| compound | space group | system | functional | result | experiment |
|---|---|---|---|---|---|
| Ti2FeAuCo2Al2 | P-4m2 | +0.75% (001) biaxial strain | PBEsol | unit-cell parameter a 4.040 angstrom; cell length c 6.406 angstrom; theoretical density 8.263 g/cc; mean NN distance 2.528 angstrom; distance from aluminum to the closest atom in its first coordination shell 2.524 angstrom; longest Al bond length in the first coordination shell 2.948 angstrom | - |
| HfAu2 | I4/mmm | - | r2SCAN | unit-cell parameter a 3.550 angstrom; cell length c 8.696 angstrom; theoretical density 17.34 g/cc; mean NN distance 2.896 angstrom | a = 3.527, c = 8.663 Å (MoSi2 type) |